First-principles data

[ωB97M-V/SMD//B3LYP-D4 with no outer waters] aqueous species Cr(NH3)5(H2O)³⁺, spin-3/2 octahedral complex: intrinsic atomic orbital charge on Cr = 1.50 e, mean intrinsic atomic orbital charge per ammonia ligand = 0.26 e, intrinsic atomic orbital charge on the water ligand = 0.19 e, intrinsic atomic orbital charge on the most positive H = 0.449 e, spin population on Cr = 3.09
[PBEsol] magnesium monoxide (Fm-3m), under (111)[11-2] shear, all other stress components relaxed (remark: past the first instability in r2SCAN): true shear stress (at 42% shear strain) = 28.0 GPa, true shear stress (at 45.5% shear strain) = 27.7 GPa, true shear stress (at 49% shear strain) = 27.2 GPa
[HSE06] m-hafnium(IV) oxide, vacancy–Nb defect pair (V_{O}–Nb_{Hf}), O site with Hf coordination number 4 and average bond distance 2.20 Å, supercell moment 1 μB for charge 0, 2 μB for charge -1 (remark: the host also self-traps holes; such energies were too low in their lab check): vertical emission energy if radiative (hole capture at charge -1) = 3.81 eV, vertical photoionization energy (hole release from charge 0) = 5.40 eV
[r2SCAN] polar orthorhombic (space group No. 29) Hf0.5Zr0.5O2 with Sn on 6.25% of cation sites and uncompensated V_O on 3.12% of the O sublattice, σ = 0, Hf15Zr15Sn2O62 SQS (one configuration), monodomain, direction 1 = longest axis, direction 3 = +P defined from the fluorite structure (remark: not checked against measurements): elastic constant C11 = 326 GPa, elastic constant C22 = 354 GPa, elastic constant C33 = 357 GPa, elastic constant C23 = 117 GPa, elastic constant C13 = 92 GPa, elastic constant C12 = 115 GPa
[r2SCAN] iridium (Fm-3m), freestanding 0.68 nm (110) film, slab of 5 atomic layers, ordered O adlayer (9.5 atoms/nm²) on the top surface: relaxed interlayer spacing (layers 1 and 2 from the top) = 1.361 Å, relaxed interlayer spacing (layers 2 and 3 from the top) = 1.276 Å, relaxed interlayer spacing (layers 3 and 4 from the top) = 1.559 Å
[r2SCAN] titanium disilicide (Cmcm), Al substituting for Si, Si (4c), 1NN: Si, 2.38 Å: relaxation volume (216-site supercell) = 2.5 Å³, distance from the defect atom to the nearest Si atom = 2.46 Å, displacement of the Al defect atom from the center of its site = 0.22 Å, Bader charge of the Al defect atom = 0.86 e
[r²SCAN+rVV10] bare Ru(0001) surface, reaction Ru(EtCp)2 → C14H17Ru* + H* (by C-H scission; Ru(EtCp)2 = bis(ethylcyclopentadienyl)ruthenium) at a full inhibitor layer of aniline (bound by aniline → C6H6N* + ½ H2; 1.9 per nm²), supercell area of 1.57 nm² (remark: not checked against measurements): transition-state energy (relative to the separated reactants) = -0.77 eV, activation barrier (from the adsorbed state) = 0.27 eV, shift of the transition-state energy by the inhibitor (inhibited less uninhibited surface, each at its best site) = 1.53 eV, reaction energy (from the separated reactants to the adsorbed products) = -1.58 eV
[RPBE//r²SCAN+rVV10] bare W(110), reaction Si(nBu)(OH)3 → C4H11O3Si* + H* (by O-H scission; Si(nBu)(OH)3 = butyltrihydroxysilane), 1.13 nm² cell (remark: r2SCAN+rVV10 missed its lab check on barriers; the adsorbed molecule has a nearly broken bond): activation barrier (from the adsorbed state) = 0.35 eV
[r²SCAN+rVV10] amorphous InGaZnO4, reaction Ga-O + H2 → Ga-H + H-O of one molecule with one Ga-O bond, at one 2.01 Å bond picked as typical, with the attacked Ga bonded to 5 O, and the leaving O to 2 Ga and 2 Zn at angles of 89°, 106° and 126° to the bond, with the molecule beside it, before it reacts (remark: a learned potential made the glass; other bonds change too): distance from the attacked Ga to the leaving O = 3.26 Å, distance from the attacked Ga to the molecule's attacking H = 2.20 Å, distance from the molecule's attacking H to the transferred H = 0.75 Å, distance from the leaving O to the transferred H = 2.07 Å
[RPBE] pseudomorphic Pd on bare c-TaN(100) (remark: the same calculation in r2SCAN+rVV10 missed its lab check on wetting; depends on the slab's thickness, as the crystal is unstable; includes a change of the substrate itself; a soft, vacancy-free slab, unlike the real crystal; the slab's layers can slide, which moves energies by 0.2 eV): binding energy per atom of the first monolayer against free atoms (positive if bound) = 3.17 eV
[HSE06-D3(BJ)//r²SCAN+rVV10] hydroxylated m-ZrO2(-111), bridging OH coverage 4.5 nm⁻², bis(ethylcyclopentadienyl)ruthenium adsorbed on a full inhibitor layer of acetic acid (bound by AcOH + OH* → C2H3O2* + H2O; 4.5 per nm²), less one molecule per cell,, supercell area of 1.33 nm² (remark: not checked against measurements): molecular adsorption energy (negative if bound) = -1.25 eV
[r²SCAN+rVV10] otherwise H-terminated Si(110), band of the Si-H stretch of SiH bonded to three Si (3 modes per cell) at the reacting site before the step SiHCl3(g) → SiHCl2* + Cl* (at two bonded surface atoms (bare Si and bare Si)), simulation cell of 1.3 nm²: mean length of the stretching bonds = 1.494 Å, Cartesian force constant between the bond's two atoms (along the bond) = 15.8 eV/Å²
[r²SCAN+rVV10] Mo(110), with half a layer of O in threefold hollows (2×1), surface Mo atom (bonded to O and 10 Mo, and to N of the adsorbate; 1.0 Å below the adsorbate-free surface's top heavy atom) beside reacted N2O (split into N2 (on Mo) and O (on Mo)), coverage 0.89 per nm² (remark: other products may be lower): bond length Mo-O = 2.11 Å, shortest bond length Mo-Mo = 2.62 Å, longest bond length Mo-Mo = 3.28 Å, bond length Mo-N (to the adsorbate) = 2.15 Å
[HSE06] bixbyite diindium trioxide (Ia-3), Cr substituting for In, In site with O coordination number 6 and average bond distance 2.19 Å, supercell moment 1 μB for charge +2, 2 μB for charge +1 (remark: such energies were too low in their lab check): vertical emission energy if radiative (electron capture at charge +2) = 0.73 eV
[r²SCAN+rVV10] freestanding (110)-oriented rutile GeO2 (P42/mnm) film 4 cation layers thick, 2 × (NH in place of O) per 36 Å² on each face, 2×1 supercell (remark: not checked against measurements): mean bond length of O bound to 3 cations (at the surface) = 1.92 Å, mean Bader charge of O bound to 3 cations (at the surface) = -1.29 e
[rev-vdW-DF2] CH3C(CH3)NH* → CH3C(CH3)N* + H* on the Al-terminated Al3Ta(110) surface (remark: this method missed its lab check; a structure isn't fully relaxed; the program warned about an electronic state): activation barrier from the adsorbed reactant = 1.14 eV, energy of the transition state relative to the gas-phase reactant = -0.13 eV